First-principles data

HISS run on an O vacancy with added NH near the interface of Al2O3 on As-terminated In0.5Ga0.5As(001), 1.0 Å into the amorphous Al2O3 from interface 1, the upper As-terminated (001) face of In0.5Ga0.5As against Al2O3 (remark: one site in one model; shallow levels aren't counted) finished: charge state with the lowest formation energy at every Fermi level in the In₀.₅Ga₀.₅As gap = 0.00 e
PBEsol on r2SCAN geometries run on cubic Ni₃Si [#221], interstitial Ta (Taᵢ) diffusion (remark: not checked against measurements; a lower, disordered structure isn't counted) finished: migration barrier in all three dimensions = 2.15 eV, highest saddle-point energy along the Ta diffusion path relative to bulk Ta = 6.24 eV
r2SCAN+rVV10 run on vitreous TiO₂, reaction Ti-O + CH3OH → Ti-OCH3 + H-O of one molecule with one Ti-O bond, at one 1.84 Å bond picked for a low transition state, with the attacked Ti bonded to 6 O, and the leaving O to 2 Ti at an angle of 101° to the bond, in the product (remark: a learned potential made the glass; other bonds change too) finished: Bader effective charge of the Ti being attacked = 2.31 e, Bader charge q(O) of the leaving atom = -1.30 e, Bader charge of the oxygen from the molecule = -1.12 e, Bader effective charge of the H atom that undergoes transfer = 0.65 e
r2SCAN ΔSCF on r2SCAN+rVV10 geometries run on hydroxylated monoclinic (1̄11) HfO₂ with surface densities of 2.3 × 10¹⁴ cm⁻² terminal OH, 2.3 × 10¹⁴ cm⁻² bridging OH and 2.3 × 10¹⁴ cm⁻² H₂O, In atom (in C2H6In; bonded to 2 C, and to 2 O of the surface) of the adsorbed product of the step O-H* + InMe3 → O-InMe2* + CH4, coverage 0.76 per nm² (remark: not checked against measurements; the product may have lower forms) finished: indium 3d5/2 core-electron binding energy relative to that of In bonded to 3 C in an isolated In(CH₃)₃ molecule = -1.05 eV, initial-state effect on the In 3d5/2 BE shift, referenced to In with 3 C neighbours in gas-phase trimethylindium = -0.03 eV, screening contribution to the In 3d5/2 binding-energy shift relative to gas-phase TMIn (In bonded to 3 C) = -1.02 eV